| Compound | System | Theory | Remark | Final-state Si–As bond length (new bond) [Å] | Final-state H–As bond length (new bond) [Å] |
|---|---|---|---|---|---|
| clean AlAs(001)-c(4×4)β | reaction SiH4(g) → SiH3* + H* (dissociative adsorption) at the two atoms of one dimer (bare As and bare As), the dimer is the middle one of its block, 1.28 nm² cell | r²SCAN+rVV10 | other bonds change too | 2.37 | 1.57 |